DFT results

Q: What does RPBE//rev-vdW-DF2 give for the reaction Mo((CH3)3CN)2Cl2* → Mo((CH3)3CN)2Cl* + Cl* on Mo(110) precovered with 3.4 C2H5 per nm² (1.75 nm² cell) (remark: it may split as it lands; the saddle has no imaginary mode on a rigid slab)?
A: The reaction barrier measured from the adsorbed reactant is 0.03 eV.

Q: What does r2SCAN+rVV10//rev-vdW-DF2 give for the reaction Rh(cod)(Cp)* → Rh(cod)* + (Cp)* on Rh(211) precovered with 7.3 CO per nm² (1.78 nm² cell, cod: 1,5-cyclooctadiene) (remark: the same calculation in rev-vdW-DF2 missed its lab check on clean surfaces' barriers; an adsorbate's ring lies on the surface, and has nearly left its metal; the slab's lower magnetic state isn't used)?
A: The reaction barrier measured from the adsorbed reactant is 0.07 eV.

Q: What does RPBE//rev-vdW-DF2 give for the reaction RuCp2* → Ru(cyclo[CCHCHCHCH])(Cp)* + H* on Al-terminated RuAl(100) precovered with 2.5 (Cp) per nm² (1.61 nm² cell) (remark: the saddle has no imaginary mode on a rigid slab; the barrier may be too low, as DFT didn't follow the whole path; DFT didn't follow the whole path; the reactant is unbound in this method, so this means little)?
A: The reaction barrier measured from the adsorbed reactant is 2.52 eV.

Q: What does optB88-vdW//rev-vdW-DF2 give for the reaction CH2C* → CH2* + C* on Si/Ti-terminated Ti5Si3(0001) (remark: the same calculation in rev-vdW-DF2 missed its lab check; the program warned about an electronic state; an adsorbed atom has sunk below the surface)?
A: The reaction barrier measured from the adsorbed reactant is 0.14 eV.

Q: What does RPBE//rev-vdW-DF2 give for SiH$_4$* → SiH$_3$* + H* on acac-precovered Ir(211) (1.6 acac/nm²) (1.82 nm² cell, acac: acetylacetonate) (remark: the layer rearranges into a lower form than its reference; it may split as it lands; the layer has a lower arrangement that the search missed; counts from the reactant's rearranged layer; the search may have missed a lower arrangement of the layer; the saddle is mainly another motion than the bond's breaking; further bonds break past the saddle; the reactant is unbound in this method, so this means little)?
A: The reaction barrier measured from the adsorbed reactant is 1.09 eV.

Q: What does r2SCAN+rVV10//rev-vdW-DF2 give for the elementary step AlH(CH$_3$)$_2$* → Al(CH$_3$)$_2$* + H* on the Al termination of Al$_3$Ta(110) at 5.7 nm⁻² I precoverage (lateral cell area: 1.4 nm²) (remark: the same calculation in rev-vdW-DF2 missed its lab check on clean surfaces' barriers; an adsorbed state may be short-lived)?
A: The reaction barrier measured from the adsorbed reactant is 0.39 eV and the activation energy of the reverse reaction from the separately adsorbed products is 0.82 eV.

Task: estimate the rev-vdW-DF2 result for the reaction SiH3CH3* → CH3* + SiH3* on Si-terminated Mo3Si(110) precovered with 7.4 CH3 per nm² (lateral cell area: 1.35 nm²) (remark: this method missed its lab check on clean surfaces' barriers; the layer rearranges into a higher form than its reference, and a lower one may exist; the layer has a lower arrangement that the search missed).
Answer: reaction barrier measured from the adsorbed reactant 0.87 eV

Q: What does rev-vdW-DF2 give for Si$_2$Cl$_6$* → 2 SiCl$_3$* on Ni-precovered, Si-terminated NiSi$_2$(111) (15.6 Ni nm⁻²) (lateral cell area: 1.15 nm²) (remark: this method missed its lab check on clean surfaces' barriers; only an estimate, as no saddle converged; further bonds break past the saddle)?
A: The reaction barrier measured from the adsorbed reactant is 0.22 eV, the activation energy of the reverse reaction from the separately adsorbed products is 2.69 eV and the apparent activation energy relative to the gas-phase reactant is -0.81 eV.

Task: estimate the r2SCAN+rVV10//rev-vdW-DF2 result for the reaction Ni(iPr-amd)2* → Ni(CH3CH(CH3)NC(CH2)NCH(CH3)CH3)(iPr-amd)* + H* on Ni/Si-terminated NiSi(111) precovered with 7.8 Ni per nm² (1.54 nm² cell, iPr-amd: N,N'-diisopropylacetamidinate) (remark: the same calculation in rev-vdW-DF2 missed its lab check on clean surfaces' barriers; the surface itself rearranges; close to its periodic image, so may depend on the cell's size).
Answer: reaction barrier measured from the adsorbed reactant 0.71 eV and apparent activation energy relative to the gas-phase reactant -3.85 eV

Task: estimate the optB88-vdW//rev-vdW-DF2 result for the reaction Al(C2H5)2(acac)* → Al(C2H5)(acac)* + C2H5* on Al-terminated Ni2Al3(10-11) (acac: acetylacetonate) (remark: the same calculation in rev-vdW-DF2 missed its lab check).
Answer: reaction barrier measured from the adsorbed reactant 0.34 eV and apparent activation energy relative to the gas-phase reactant -2.58 eV

Q: What does rev-vdW-DF2 give for the reaction CoI* → Co* + I* on Co/Si-terminated CoSi2(110) (remark: this method missed its lab check)?
A: The reaction barrier measured from the adsorbed reactant is 0.27 eV.

Task: estimate the rev-vdW-DF2 result for the reaction Si(CH3)3(OC(CF3)(CHC(CF3)(O)))* → Si(CH3)2(OC(CF3)(CHC(CF3)(O)))* + CH3* on Cu(111) (remark: this method missed its lab check).
Answer: reaction barrier measured from the adsorbed reactant 1.75 eV and apparent activation energy relative to the gas-phase reactant 0.95 eV